Calculated properties

Sb in an interstitial position in Ta2AlC (No. 194) was studied in optB86b-vdW on r2SCAN geometries (remark: not checked against measurements; it pushes an atom of Al off its site), where its solution energy of Sb relative to bulk Sb equals 3.03 eV.
Ar trapped at a vacancy of Pt in PtAl2 (No. 225) (Ar coordination: 8 Al, includes vacancy creation, reference states: gaseous Ar, pure element for removed Pt) was studied in PBEsol on rescaled r2SCAN geometries (remark: not checked against measurements), where its solution energy E_sol excluding zero-point energy equals 6.28 eV and its solution energy with zero-point vibrational energy (ZPVE) evaluated at the r2SCAN level equals 6.30 eV.
Within r2SCAN+rVV10 on rescaled r2SCAN geometries, interstitial C in TaB2 (P6/mmm) (most stable site, C taken from diamond) (remark: not checked against measurements; the real crystal is probably full of vacancies, unlike this ideal one) is found to have a solution energy E_sol excluding zero-point energy of 5.68 eV.
Within PBEsol on r2SCAN geometries, a single interstitial Au atom in a-Al2O3 (charge +1, Fermi level at the gap centre, ⟨lowest-energy site⟩ averaged over the simulation cells) (remark: not checked against measurements; a learned potential made the glass) is found to have a solution energy relative to bulk Au of 2.41 eV and an E_sol (ref. free Au atom) of -1.32 eV.
Substitutional Sn in Hf (No. 194) was studied in r2SCAN meta-GGA (remark: not checked against measurements), where its solution energy of Sn relative to bulk Sn equals -0.96 eV.
Within r2SCAN+rVV10, one Kr atom in a-HfAl2O5 (min.-energy site, 1 cell, d(center–nearest atom) = 2.09 Å in pristine glass, min. contact d(Kr···O) = 2.62 Å) (remark: not checked against measurements; a learned potential made the glass; bonds of the glass change) is found to have an energy of solution from the gas phase (negative if energetically favourable) of 2.75 eV and a zero-point energy (ZPE) contribution to the energy of solution of 0.03 eV.
Within r2SCAN meta-GGA, Li on Si's site in RhSi (Pnma) (remark: not checked against measurements) is found to have a dissolution energy of Li with elemental bulk Li and Si as reference states of 1.65 eV.
an interstitial metal impurity, W, in hydrogenated amorphous Si with 10 at.% H (charge +2, Fermi level at the gap centre, ⟨lowest-energy site⟩ averaged over the simulation cells) was studied in PBEsol on r2SCAN geometries (remark: not checked against measurements; a learned potential made the glass; charge or spin leaves the guest in some cells; an electronic state is unsure), where its solution energy relative to bulk W equals 0.66 eV and its E_sol (ref. free W atom) equals -8.48 eV.
P trapped at a vacancy of Os in OsAl (Pm-3m) (P next to 7 Os and 4 Al, one Al atom moved from its own site to a site of Os, including the vacancy's formation, P taken from PH3 with release of H2, removed Os referred to the pure element) was studied in PBEsol on rescaled r2SCAN geometries (remark: not checked against measurements), where its solution energy E_sol excluding zero-point energy equals 0.02 eV and its solution energy with zero-point vibrational energy (ZPVE) evaluated at the r2SCAN level equals -0.16 eV.
A Na atom occupying a Ti lattice site in Ti3SiC2 (No. 194) (most stable of the symmetry-inequivalent sites) was studied in r2SCAN meta-GGA (remark: not checked against measurements), where its dissolution energy of Na with elemental bulk Na and Ti as reference states equals 4.50 eV.
Pt on Al's site in ScAl (Pm-3m) was studied in RPBE on r2SCAN geometries (remark: not checked against measurements), where its dissolution energy of Pt with elemental bulk Pt and Al as reference states equals -1.32 eV.
A Nb atom occupying a Si lattice site in TiSi2 (No. 63) (lowest of the nonequivalent sites, elemental-reference or zero-vacancy-energy bounds for the rich limits, equilibrium with other compounds disregarded) was studied in PBEsol on r2SCAN geometries (remark: not checked against measurements), where its heat of solution of bulk niobium at the Ti-rich limit equals 0.22 eV and its heat of solution of bulk niobium at the Si-rich limit equals 1.23 eV.
Within RPBE on r2SCAN geometries, a Ni atom occupying a Si lattice site in IrSi (No. 62) (element-rich limits at μi = μi(pure element) or where a vacancy formation energy reaches zero, other compounds neglected) (remark: not checked against measurements) is found to have a heat of solution of bulk nickel at the Ir-rich limit of 1.27 eV and a heat of solution of bulk nickel at the Si-rich limit of 2.60 eV.
A Cr atom occupying a Ti lattice site in RuTi (No. 221) was studied in RPBE on r2SCAN geometries (remark: not checked against measurements), where its dissolution energy of Cr with elemental bulk Cr and Ti as reference states equals 1.92 eV.
One triplet O2 molecule in a-La2Si2O7 (lowest-energy solute site in one amorphous cell, centred 2.32 Å from the nearest atom of the solute-free host, minimum solute–host separation r(O–O) = 2.76 Å) was studied in r2SCAN on r2SCAN+rVV10 geometries (remark: not checked against measurements; a learned potential made the glass; bonds of the glass change; the search can miss sites where the gas takes an electron or reacts), where its energy of solution from the gas phase (negative if energetically favourable) equals 0.41 eV.
A Zn atom occupying a Mo lattice site in Mo2C (No. 60) (element-rich limits at μi = μi(pure element) or where a vacancy formation energy reaches zero, other compounds neglected) was studied in RPBE on r2SCAN geometries (remark: not checked against measurements), where its heat of solution of bulk zinc at the Mo-rich limit equals 1.65 eV and its heat of solution of bulk zinc at the C-rich limit equals 1.37 eV.
a single interstitial Rh atom in a-Nb2O5 (charge +1, Fermi level at the gap centre, ⟨lowest-energy site⟩ averaged over the simulation cells) was studied in r2SCAN+rVV10 on r2SCAN geometries (remark: not checked against measurements; a learned potential made the glass; the glass settled further in some cells), where its solution energy relative to bulk Rh equals 0.48 eV and its E_sol (ref. free Rh atom) equals -5.31 eV.
an isolated Ag atom dissolved interstitially in an amorphous Si-rich SiN:H dielectric (H atomic fraction 13%) (charge +1, Fermi level at the gap centre, ⟨lowest-energy site⟩ averaged over the simulation cells) was studied in r2SCAN meta-GGA (remark: not checked against measurements; the glass is a bond-switching model), where its solution energy relative to bulk Ag equals 1.89 eV and its E_sol (ref. free Ag atom) equals -0.98 eV.
One triplet O2 molecule in a-Sc2O3 (lowest-energy solute site in one amorphous cell, centred 2.02 Å from the nearest atom of the solute-free host, minimum solute–host separation r(O–O) = 2.40 Å) was studied in r2SCAN+rVV10 (remark: not checked against measurements; a learned potential made the glass; bonds of the glass change; the search can miss sites where the gas takes an electron or reacts), where its energy of solution from the gas phase (negative if energetically favourable) equals 0.61 eV and its zero-point energy (ZPE) contribution to the energy of solution equals 0.05 eV.
Within r2SCAN meta-GGA, Sn on Hf's site in HfN (Fm-3m) (rich limits set by the pure elements or spontaneous vacancies, ignoring other compounds) (remark: not checked against measurements) is found to have a heat of solution of bulk tin at the Hf-rich limit of 6.19 eV and a heat of solution of bulk tin at the N-rich limit of 5.30 eV.
Be in an interstitial position in ZrSi2 (No. 63) was studied in RPBE on r2SCAN geometries (remark: not checked against measurements), where its solution energy of Be relative to bulk Be equals 0.88 eV.
V on Nb's site in Nb4N3 (I4/mmm) (the lowest of the inequivalent sites) was studied in PBEsol on r2SCAN geometries (remark: not checked against measurements), where its dissolution energy of V with elemental bulk V and Nb as reference states equals 0.31 eV.
An Os atom occupying a Ti lattice site in TiAlN2 (No. 141) (atomically ordered alloy) was studied in RPBE on r2SCAN geometries (remark: not checked against measurements), where its dissolution energy of Os with elemental bulk Os and Ti as reference states equals 4.83 eV.
A Rh atom occupying a C lattice site in NbC (No. 225) was studied in optB86b-vdW on r2SCAN geometries (remark: not checked against measurements), where its dissolution energy of Rh with bulk Rh and diamond as reference states equals 3.39 eV.
Within PBEsol on r2SCAN geometries, a Si atom occupying a B lattice site in ZrB2 (No. 191) (element-rich limits at μi = μi(pure element) or where a vacancy formation energy reaches zero, other compounds neglected) (remark: not checked against measurements; may not be converged with the cell's size) is found to have a heat of solution of bulk silicon at the Zr-rich limit of 0.46 eV and a heat of solution of bulk silicon at the B-rich limit of 2.08 eV.
a single interstitial Ta atom in a-W64B20N16 (seeded in the largest open-volume sites and relaxed, site-averaged) was studied in r2SCAN meta-GGA (remark: not checked against measurements; a learned potential made the glass), where its solution energy relative to bulk Ta equals 0.37 eV.
Within PBEsol on r2SCAN geometries, a Mo atom occupying a Si lattice site in NiSi2 (No. 225) (element-rich limits at μi = μi(pure element) or where a vacancy formation energy reaches zero, other compounds neglected) (remark: not checked against measurements) is found to have a heat of solution of bulk molybdenum at the Ni-rich limit of 0.64 eV and a heat of solution of bulk molybdenum at the Si-rich limit of 1.32 eV.
Within r2SCAN+rVV10 on r2SCAN geometries, a single interstitial In atom in a-HfO2 (charge +2, Fermi level at the gap centre, ⟨lowest-energy site⟩ averaged over the simulation cells) (remark: not checked against measurements; a learned potential made the glass; charge or spin leaves the guest in some cells; the glass settled further in some cells) is found to have a solution energy relative to bulk In of 0.84 eV and an E_sol (ref. free In atom) of -1.81 eV.
an extra Zr atom in amorphous Si3N4 (charge +3, Fermi level at mid-gap, mean over cells' lowest sites) was studied in HSE06 on r2SCAN geometries (remark: not checked against measurements; a learned potential made the glass; the guest binds to a flaw of the glass in some cells), where its E_sol (ref. free Zr atom) equals -4.64 eV.
a single interstitial Li atom in a-WSi2 (seeded in the largest open-volume sites and relaxed, site-averaged) was studied in PBEsol on r2SCAN geometries (remark: not checked against measurements; a learned potential made the glass), where its solution energy relative to bulk Li equals -0.48 eV.
Within PBEsol on r2SCAN geometries, a Pt atom occupying a N lattice site in TaN (No. 189) (element-rich limits at μi = μi(pure element) or where a vacancy formation energy reaches zero, other compounds neglected) (remark: not checked against measurements; may not be converged with the cell's size) is found to have a heat of solution of bulk platinum at the Ta-rich limit of 5.11 eV and a heat of solution of bulk platinum at the N-rich limit of 7.80 eV.
Within PBEsol on r2SCAN geometries, a Zr atom occupying a Ta lattice site in Ta4N3 (No. 139) (vacancy-ordered rock-salt structure, lowest-energy inequivalent site) (remark: not checked against measurements) is found to have a dissolution energy of Zr with elemental bulk Zr and Ta as reference states of -1.28 eV.